Computed values

Calculations on GaNaRb4P2 [Ibam] with DFT-PBEsol yield a volume of 40.9 Å³/atom.
Calculations on Rh2CaO4 [Pnma] with DFT-r2SCAN yield a magnetic moment of 0.00 μB/atom.
With DFT-r2SCAN, we obtain for the GaZnCu2Ni(105) surface [I4mm] (non-spin-polarized) a surface energy of 1.46 J/m2.
With DFT-r2SCAN, we obtain for the Sc4BiSi2O4(001) surface [I4/mmm] a work function of 5.38 eV.
With DFT-r2SCAN, we obtain for Ac2Ge2O7 [P21/c] a volume of 14.8 Å³/atom.
With DFT-r2SCAN, we obtain for Li4TeO5 [I4/m] a density-of-states mass of the electrons of 0.72 mₑ, a density-of-states mass of the holes of 13.28 mₑ, an electron mass in the lightest direction of 0.65 mₑ, an electron mass in the heaviest direction of 0.79 mₑ, a distance from the electrons' edge to the other spin's of 0.00 eV and a holes' least distance to the next band, among the states near their edge of 0.03 eV.
With DFT-r2SCAN, we obtain for Ti3Zr [P6/mmm] a volume of 19.0 Å³/atom.
With r²SCAN+rVV10, we obtain for Ba3Ag2 [R-3] (remark: the magnetic order is undecided) a magnetic moment of 0.06 μB/atom.